First-principles data

Within rev-vdW-DF2//r2SCAN+rVV10, Zr(NEtMe)4 adsorbed on amorphous SiO2 with 4.1 OH per nm² (molecular adsorption, coverage 0.69 nm⁻²) (remark: the same calculation in r2SCAN+rVV10 missed its lab check; one small patch, and a learned potential made the glass; the surface is metastable, as it has a lower form; at best metastable, as a reacted form is lower in r2SCAN+rVV10) is found to have an adsorption energy E_ads (negative = exothermic) of -1.39 eV.
the gas-phase reaction AlCl3 → AlCl2 + Cl was studied in ωB97M(2)//PBE0-D3(BJ) (remark: not checked against measurements), where its BDE_298 equals 479.1 kJ mol⁻¹.
wurtzite Al₀.₆₇Sc₀.₃₃N co-doped with Ca (2.08% of cation sites) and Hf (2.08% of cation sites) (unstressed, one Al₃₀Sc₁₆HfCaN₄₈ SQS, uniform polarity inversion across the flat-layer hexagonal state) was studied in r2SCAN+rVV10, where its average displacement of the anions with respect to the cations equals 1.027 angstrom and its effective charge per anion over the polarization reversal path equals -3.03 e.
Within ωB97M-V//ωB97X-D3(BJ), the gas-phase dissociation AsH(vinyl) → AsH + C2H3 (remark: not checked against measurements) is found to have a bond cleavage energy at 0 K of 3.02 eV.
the gas-phase dissociative electron attachment e⁻ + RhOF2 → RhOF⁻ + F was studied in r2SCAN-D4//ωB97X-D3(BJ) (remark: not checked against measurements), where its thermochemical onset at 0 K equals 1.18 eV.
Within HSE06, a Si dangling bond (backed by three Si) near the interface of Al2O3 on Si(001) (0.6 Å into the Si from interface 2, the lower (001) face of Si against Al2O3) (remark: one site in one model; this method failed its lab check) is found to have a vertical CTL (+1 → 0) referenced to the Si VBM of 0.36 eV, a reorganisation energy released in charge state 0 after vertical charge transition from +1 of 0.34 eV and a ΔQ = (Σ m_i ΔR_i²)^½ between charge states +1 and 0 of 2.9 amu^½ Å.
A Ga atom (bonded to 4 O at 1.82 to 1.88 Å) (the lower in coupling of 2 such) in amorphous-phase InGaZnO₄ (undefected host, quenched structure no. 1) was studied in LAK on r2SCAN geometries (remark: such values missed their lab check; a learned potential made the glass), where its gallium-71 quadrupolar coupling C_Q equals 10.0 MHz.
The reaction Hf(NMe2)4 → Hf(NMe2)3* + NMe2* (Hf(NMe2)4 = tetrakis(dimethylamido)hafnium) at a full inhibitor layer of pivalic acid (bound by tBuCOOH → C5H9O2* + ½ H2; 3.4 per nm²) on bare Cu(111) (1.48 nm² cell, gas at 10 Pa) was studied in transition-state theory on optB88-vdW//r2SCAN+rVV10 (remark: not checked against measurements; a higher saddle may lie on the way; an unconfirmed saddle; the inhibitors move aside, over an unknown barrier; the product can fall back, so it assumes a further step that takes 1 s; with estimated vibrations), where its log10 of net reaction events per site per second at 150 °C, disregarding competing reactions equals -38.4, its log10 of net reaction events per site per second at 250 °C, disregarding competing reactions equals -34.6 and its log10 of net reaction events per site per second at 350 °C, disregarding competing reactions equals -32.0.
Within HSE06//r2SCAN+rVV10, the removal of one surface atom as HfF4(g) on initially bare monoclinic HfO2(-111), after replacing 10.7 O per nm² by 2 F each (1.31 nm² cell) (remark: not checked against measurements; a rebuilt layer, which a real surface needn't reach; an upper bound) is found to have a minimum removal energy over the sites sampled, any ligands coming from the surface of 2.55 eV.
Within r2SCAN, L21 Cu₂TiAl (remark: not checked against measurements) is found to have a squared intraband plasma frequency in energy units, ħ²ω_p² of 23.6 eV².
A C atom (in C6H18N3Zr; bonded to 3 H and N; C-N 1.47 Å; one of 5 alike) of reacted Zr(NMe2)4 (split into C6H18N3Zr (on O and Zr) and C2H6N (on Zr)) on bare monoclinic ZrO2(-111) (coverage 0.75 per nm²) was studied in PBEsol ΔSCF on r2SCAN+rVV10 geometries (remark: not checked against measurements; other products may be lower), where its C 1s binding energy shift with respect to C bound to 3 H and one N in gas-phase TDMAZr equals -0.26 eV.
Within PBEsol, wurtzite GaN with Er on 25% of the cation sites (stress-free, one quasi-random Ga36Er12N48 cell) (remark: not checked against measurements) is found to have a static dielectric constant perpendicular to c at fixed strain of 11.26 and an ε_33^S (static) of 13.68.
Within r2SCAN, InGaZnO4 (R3m) with Hf on 6.25% of the Ga sites (7.7×10²⁰ cm⁻³) (crystal with Ga and Zn in separate layers, periodic array of neutral dopants, at the undoped r2SCAN lattice, no spin-orbit coupling) (remark: the same calculation in HSE06 missed its lab check) is found to have a calculated dopant-induced band-gap change ΔE_g between host-derived band edges of 0.047 eV.
Within LAK on r2SCAN geometries, a Zn atom (neighbours O at 1.93, 1.95, 1.98 and 2.16 Å; nearest metal Ga at 2.76 Å; 4.8 Å from the defect) at an O vacancy (charge +1; the missing O was bonded to 2 Ga and 2 Zn; nearest metals Ga at 1.8 Å, Zn at 2.2 Å, Zn at 2.4 Å, Ga at 3.0 Å and Zn at 3.1 Å) in non-crystalline In–Ga–Zn oxide with [In]:[Ga]:[Zn] = 1:3:6 (remark: a learned potential made the glass; it may ionize in a larger cell; this form is never the stable one in HSE06) is found to have a s-like net spin within the atom's PAW radius of 0.007 electrons, an on-site p spin magnetisation within the PAW radius of 0.005 electrons and a d-orbital spin population in the atom's PAW sphere of 0.003 electrons.
An O atom (neighbours Zn at 1.91 Å (which has 4 O), In at 2.09 Å (5 O), In at 2.16 Å (6 O), Ga at 2.31 Å (4 O); 2.34 Å from the defect) at an O vacancy (charge 0; the missing O was bonded to 1 In, 1 Ga and 2 Zn; nearest metals In at 1.5 Å, Ga at 1.8 Å, Zn at 1.8 Å, Zn at 2.8 Å and Ga at 3.7 Å) in amorphous In-Ga-Zn oxide (In:Ga:Zn = 2:1:1) was studied in HSE06 on r2SCAN geometries (remark: such values missed their lab check; a learned potential made the glass), where its C_Q(¹⁷O) equals 2.06 MHz and its η_Q equals 0.79.
Within r2SCAN, SrSn₄ (space group Cmcm, No. 63) (r²SCAN geometry, a < c < b setting) is found to have a ballistic-limit conductance per cross-sectional area, current crossing the (111) plane of 0.554 ×10¹⁵ S/m².
The step edge parallel to [1-10] between (110) terraces of Mo (space group Im-3m, No. 229) (one atomic layer in height, derived from (5 5 -2) without reconstruction, steps separated by terraces of width 7.8 Å) was studied in r2SCAN+rVV10 on rescaled PBEsol geometries (remark: such dipoles came out smaller than the few measured ones), where its dipole moment per step-edge period μ_step (positive for a work function decrease) equals 0.442 D.
tetragonal (P42/nmc) HfO₂:Y,F with Y at a cation-site fraction of 12.5% and F at an anion-site fraction of 6.25% (0 GPa, Hf₂₈Y₄O₆₀F₄ quasirandom supercell, single configuration) was studied in r2SCAN+rVV10 (remark: the tetragonal cell is distorted, and is tetragonal only on average), where its average Bader charge of Y equals 2.26 e, its average Bader charge of Hf equals 2.74 e, its average Bader charge of O equals -1.37 e and its average Bader charge of F equals -0.81 e.
gaseous AsH2(OSiMe3) (name: (trimethylsiloxy)arsine) was studied in ωB97M-V without VV10//ωB97X-D3(BJ) (remark: not checked against measurements), where its isotropic static electronic polarizability equals 14.4 Å^3.
Within ωB97M-V//ωB97X-D3(BJ), gaseous PtCl3⁻ (anion of: platinum trichloride) is found to have a spin multiplicity of the ground state of 1.
Within B2GP-PLYP-D3(BJ)//ωB97X-D3(BJ), gaseous VO2Cl (name: chlorodioxovanadium) (remark: not checked against measurements) is found to have a vertical electron affinity (VEA) of 1.95 eV and an adiabatic electron affinity of 2.41 eV.
Scandium replacing indium in zincblende InP (space group F-43m, No. 216) (1 × 10²⁰ neutral defects per cubic centimeter) was studied in HSE06 (partly with r2SCAN force constants) + T-matrix and Boltzmann transport (remark: the same calculation in r2SCAN missed its lab check), where its average rate of phonon scattering by defects at 0.5 THz equals 0.063 ns⁻¹, its average rate of phonon scattering by defects at 1 THz equals 1.3 ns⁻¹, its average rate of phonon scattering by defects at 1.5 THz equals 10 ns⁻¹, its average rate of phonon scattering by defects at 2 THz equals 28 ns⁻¹ and its average rate of phonon scattering by defects at 3 THz equals 66 ns⁻¹.
an isolated Ar⁰–Os⁰ atom pair (lowest electronic state found, positive when Os carries the partial positive charge) was studied in scalar-relativistic r2SCAN, where its permanent dipole moment (PDM) at R = 0.3 Å equals -3.99 D, its permanent dipole moment (PDM) at R = 0.35 Å equals -2.56 D, its permanent dipole moment (PDM) at R = 0.4 Å equals -2.10 D, its permanent dipole moment (PDM) at R = 0.45 Å equals -2.05 D, its permanent dipole moment (PDM) at R = 0.5 Å equals -1.88 D and its permanent dipole moment (PDM) at R = 0.6 Å equals -0.94 D.
the reaction AlH(CH3)2Cl* → Al(CH3)2Cl* + H* on Al-terminated γ-TiAl(110) was studied in RPBE//rev-vdW-DF2 (remark: this method puts whole depositions too far uphill; a bond is so stretched that an adsorbate may be little more than its pieces), where its surface reaction energy ΔE, each adsorbate in its own cell equals -0.55 eV.